[r2SCAN+rVV10] amorphous HfAl2O5, reaction Al-O + HCl → Al-Cl + H-O of one molecule with one Al-O bond, at one 1.8 Å bond picked for a low transition state and for a low product, with the attacked Al bonded to 4 O, and the leaving O to 3 Al at angles of 120° and 131° to the bond (remark: this method missed its lab check on reaction energies; a learned potential made the glass; other bonds change too; the search is unsure in glasses with a metal; the molecule falls apart with no barrier; includes a lasting rearrangement of the glass): change in Gibbs free energy on reaction at 1 bar per gaseous species and 25 °C = 0.21 eV, change in Gibbs free energy on reaction at 1 bar per gaseous species and 400 °C = 0.83 eV, change in Gibbs free energy on reaction at 1 bar per gaseous species and 900 °C = 1.62 eV